Within r2SCAN meta-GGA, LaAsP4 (space group P21/m) is found to have a density of 4.05 g/cm^3, an energy above the lowest-energy combination of other phases of 4 meV per atom and an energy of cohesion of 4.06 eV atom⁻¹. clathrate-I Na4Si23 was studied in r2SCAN meta-GGA, where its density equals 2.31 g/cm^3, its energy above the lowest-energy combination of other phases equals 28 meV per atom, its energy of cohesion equals 4.13 eV atom⁻¹ and its density of states at the Fermi level equals 0.29 per eV per atom. In experiments on Na4Si23 (Pm-3n), the density is 2.316 g/cm³ (type I clathrate, powder, X-ray density from lattice constant, X-ray diffraction). MoV7 (space group R-3m) was studied in r2SCAN meta-GGA, where its density equals 6.89 g/cm^3, its energy above the lowest-energy combination of other phases equals 16 meV per atom, its energy of cohesion equals 4.83 eV atom⁻¹ and its density of states at the Fermi level equals 1.27 per eV per atom. Within r2SCAN meta-GGA, PbPd2Ca2 (space group Fdd2) is found to have a density of 7.02 g/cm^3, an energy of cohesion of 3.74 eV atom⁻¹ and a density of states at the Fermi level of 0.179 per eV per atom.